Computed values

With transition-state theory on r2SCAN+rVV10 with PBEsol's prefactor, we obtain for a single Ru adatom on a coherently strained Ag bilayer on a substrate of Pt(111) (remark: not checked against measurements; the slab's magnetism may be an artefact; the added element's arrangement is assumed; only a scale, as the barrier is under 3 kT) a rate per path of hopping in the easiest direction (25 °C) of 6.2e+11 s⁻¹, a rate per path of hopping in the easiest direction (100 °C) of 7.4e+11 s⁻¹, a rate per path of hopping in the easiest direction (250 °C) of 9e+11 s⁻¹ and a rate per path of hopping in the easiest direction (400 °C) of 1e+12 s⁻¹. Calculations on a single Co adatom on Ta(110) under 1.5% of biaxial tension with transition-state theory on PBEsol with r2SCAN+rVV10's prefactor (remark: not checked against measurements; functionals disagree on its spin) yield a rate per path of hopping in the easiest direction (25 °C) of 140 s⁻¹, a rate per path of hopping in the easiest direction (100 °C) of 16000 s⁻¹, a rate per path of hopping in the easiest direction (250 °C) of 3.7e+06 s⁻¹ and a rate per path of hopping in the easiest direction (400 °C) of 7.4e+07 s⁻¹. Calculations on a single Pb adatom on Os(0001) with transition-state theory on RPBE with r2SCAN+rVV10's prefactor (remark: the same calculation in r2SCAN+rVV10 missed its lab check on barriers; only a scale, as the barrier is under 3 kT) yield a rate per path of hopping in the easiest direction (25 °C) of 1.1e+11 s⁻¹, a rate per path of hopping in the easiest direction (100 °C) of 1.6e+11 s⁻¹, a rate per path of hopping in the easiest direction (250 °C) of 2.4e+11 s⁻¹ and a rate per path of hopping in the easiest direction (400 °C) of 3.1e+11 s⁻¹. Calculations on an isolated H adatom on clean anatase TiO<sub>2</sub>(101) with transition-state theory on rev-vdW-DF2 with r2SCAN+rVV10's prefactor (remark: the same calculation in r2SCAN+rVV10 missed its lab check on barriers) yield a rate per path of hopping in the easiest direction (25 °C) of 3300 s⁻¹, a rate per path of hopping in the easiest direction (100 °C) of 270000 s⁻¹, a rate per path of hopping in the easiest direction (250 °C) of 4.1e+07 s⁻¹ and a rate per path of hopping in the easiest direction (400 °C) of 6.7e+08 s⁻¹. With transition-state theory on RPBE with r2SCAN+rVV10's prefactor, we obtain for a single Pt atom adsorbed on Ru(0001) at a biaxial strain of −1.5% (remark: not checked against measurements) a rate per path of hopping in the easiest direction (25 °C) of 5.7e+08 s⁻¹, a rate per path of hopping in the easiest direction (100 °C) of 2.8e+09 s⁻¹, a rate per path of hopping in the easiest direction (250 °C) of 1.8e+10 s⁻¹ and a rate per path of hopping in the easiest direction (400 °C) of 4.9e+10 s⁻¹. With transition-state theory on PBEsol with r2SCAN+rVV10's prefactor, we obtain for an isolated Al atom adsorbed on graphene at +3% biaxial strain (remark: the same calculation in r2SCAN+rVV10 missed its lab check on barriers) a rate per path of hopping in the easiest direction (25 °C) of 7e+09 s⁻¹, a rate per path of hopping in the easiest direction (100 °C) of 2.2e+10 s⁻¹ and a rate per path of hopping in the easiest direction (250 °C) of 8.1e+10 s⁻¹. Calculations on a single W atom adsorbed on the Rh(111) surface at 1/4 ML N coverage with transition-state theory on r2SCAN+rVV10 (remark: not checked against measurements; the slab's magnetism may be an artefact; the added element's arrangement is assumed; the prefactor is assumed, and may be tenfold off) yield a rate per path of hopping in the easiest direction (25 °C) of 2.2e-13 s⁻¹, a rate per path of hopping in the easiest direction (100 °C) of 3.6e-08 s⁻¹, a rate per path of hopping in the easiest direction (250 °C) of 0.034 s⁻¹ and a rate per path of hopping in the easiest direction (400 °C) of 74 s⁻¹. Calculations on an adsorbed Pt monomer on Al(111) stretched biaxially by 1.5% with transition-state theory on RPBE (remark: not checked against measurements; the adatom is metastable, as it's lower once it enters or rearranges the surface; the prefactor is assumed, and may be tenfold off; only a scale, as the barrier is under 3 kT) yield a rate per path of hopping in the easiest direction (100 °C) of 5.4e+11 s⁻¹, a rate per path of hopping in the easiest direction (250 °C) of 1.6e+12 s⁻¹ and a rate per path of hopping in the easiest direction (400 °C) of 3.2e+12 s⁻¹.